[r2SCAN] Y6AtO12 [R-3]: mean Y Bader volume = 12.6 Å^3, mean At Bader volume = 13.3 Å^3, mean O Bader volume = 14.9 Å^3
[r²SCAN+rVV10] 1T-NiTe2: energy width ΔE of the hyperbolic window = 0.00 eV, average interband contribution to Im(ε) in the 800–2500 nm range = 42